zinc-blende SiGe in F-43m; GFN1-xTB (tight binding); energy relative to the I-4m2 structure: -422.7 meV/atom
ordered Sn0.5Ge0.5 in P6_3mc; GFN1-xTB (tight binding); energy relative to the I-4m2 structure: 153.6 meV/atom
GeSb2Se4 in R-3m; PET-OMAD-S (machine-learned potential) (remark: doubtful: it includes the strain energy of another functional's geometry); energy relative to the I-4m2 structure: 91.26 meV/atom
ordered Si0.5Sn0.5 in P6_3mc; LAK; energy relative to the I-4m2 structure: -495.8 meV/atom
PbSi in Pm-3m; r2SCAN (remark: doubtful: it includes the strain energy of another functional's geometry); energy relative to the I-4m2 structure: 97.00 meV/atom
α-cristobalite silica in P4_12_12; rigid-ion Morse (force field); energy relative to the I-4m2 structure: -208.4 meV/atom
ordered Hf0.5Zr0.5O2 in Cmmm; LDA; energy relative to the I-4m2 structure: 11.01 meV/atom
SiGa in Fm-3m; PW91 (remark: doubtful: it includes the strain energy of another functional's geometry); energy relative to the I-4m2 structure: 42.90 meV/atom
TiVO4 in Imm2; CHGNet 0.3.0 (machine-learned potential); energy relative to the I-4m2 structure: -0.29 meV/atom
rock-salt AlSb in Fm-3m; r2SCAN+D3(BJ) (remark: doubtful); energy relative to the I-4m2 structure: -69.94 meV/atom
alpha-quartz GeO2 in P3221; PBEsol; energy relative to the I-4m2 structure: -17.68 meV/atom
SnSi2 in Fm-3m; GFN1-xTB (tight binding); energy relative to the I-4m2 structure: 668.7 meV/atom